| Crystal | Symmetry | System | Theory | Remark | Result |
|---|---|---|---|---|---|
| hexagonal germanium dioxide | - | (F<sub>O</sub>–Y<sub>Ge</sub>) defect complex, defect charge of -2 | r2SCAN meta-GGA | such values missed their lab check | initial-state Ge 2p binding-energy shift from the perfect crystal (one atom 3.7 Å from the defect's centre) -1.30 eV; initial-state Ge 2p binding-energy shift from the perfect crystal (one atom 3.9 Å from the defect's centre) -0.94 eV; initial-state O 1s binding-energy shift from the perfect crystal (one atom 3.9 Å from the defect's centre) -1.86 eV; initial-state Ge 2p binding-energy shift from the perfect crystal (one atom 4.4 Å from the defect's centre) -1.50 eV |
| diamond-cubic germanium | - | (In<sub>Ge</sub>–Sb<sub>Ge</sub>) defect complex, defect charge 0, lattice constants taken from experiment | r2SCAN meta-GGA | such values missed their lab check; one k-point can split like atoms by about 0.3 eV | initial-state Ge 2p binding-energy shift from the perfect crystal (mean over 3 atoms 3.2 Å from the defect's centre) -0.44 eV; initial-state Ge 2p binding-energy shift from the perfect crystal (mean over 3 atoms 3.3 Å from the defect's centre) 0.19 eV; initial-state Ge 2p binding-energy shift from the perfect crystal (mean over 2 atoms 4.2 Å from the defect's centre) 0.07 eV; initial-state Ge 2p binding-energy shift from the perfect crystal (mean over 3 atoms 5.0 Å from the defect's centre) -0.09 eV; initial-state Ge 2p binding-energy shift from the perfect crystal (mean over 3 atoms 5.2 Å from the defect's centre) 0.05 eV |
| zinc-blende SiGe | F-43m | Sb on Si's site next to interstitial O, an ordered alloy, charge -1 | r2SCAN meta-GGA | such values missed their lab check; one k-point can split like atoms by about 0.3 eV | initial-state Ge 2p binding-energy shift from the perfect crystal (one atom 2.4 Å from the defect's centre) -0.19 eV; initial-state Ge 2p binding-energy shift from the perfect crystal (one atom 2.5 Å from the defect's centre) -0.20 eV; initial-state Si 2p binding-energy shift from the perfect crystal (mean over 2 atoms 2.5 Å from the defect's centre) -0.16 eV; initial-state Ge 2p binding-energy shift from the perfect crystal (one atom 2.6 Å from the defect's centre) 0.06 eV; initial-state Si 2p binding-energy shift from the perfect crystal (one atom 3.2 Å from the defect's centre) -0.33 eV; initial-state Ge 2p binding-energy shift from the perfect crystal (one atom 3.7 Å from the defect's centre, the lower in value of 2 sorts there) -0.82 eV |